With HSE06 hybrid DFT, we obtain for tetragonal Cu6S8TaV in P-4m2 a calculated band gap with spin-orbit coupling of 2.14 eV.

With r2SCAN+rVV10, we obtain for tetragonal AuBaBi in I41md a calculated band gap with spin-orbit coupling of 0.00 eV.

With r2SCAN meta-GGA, we obtain for Co2HfIn in P4/mmm a calculated band gap with spin-orbit coupling of 0.00 eV.

With r2SCAN meta-GGA, we obtain for HfZrPdAu in P4mm a calculated band gap with spin-orbit coupling of 0.00 eV.

With HSE06 hybrid DFT, we obtain for BaIn4Bi2 in P42/mnm a calculated band gap with spin-orbit coupling of 0.00 eV.

Calculations on orthorhombic AuGe3Te4 in Imm2 with r2SCAN+rVV10 yield a calculated band gap with spin-orbit coupling of 0.00 eV.

With HSE06 hybrid DFT, we obtain for orthorhombic SeSn3Te2 in Immm a calculated band gap with spin-orbit coupling of 0.15 eV.

With r2SCAN+rVV10, we obtain for orthorhombic AmIn2Te4 in Cccm a calculated band gap with spin-orbit coupling of 0.00 eV.

With r2SCAN meta-GGA, we obtain for tetragonal CoMgSn4 in I4/mcm a calculated band gap with spin-orbit coupling of 0.00 eV.

Calculations on orthorhombic CuIrMg3 in Cmcm with r2SCAN meta-GGA yield a calculated band gap with spin-orbit coupling of 0.00 eV.

Calculations on CoIrPd in Pmmn with r2SCAN meta-GGA yield a calculated band gap with spin-orbit coupling of 0.00 eV.

With r2SCAN meta-GGA, we obtain for monoclinic N6NpY5 in C2/m a calculated band gap with spin-orbit coupling of 0.00 eV.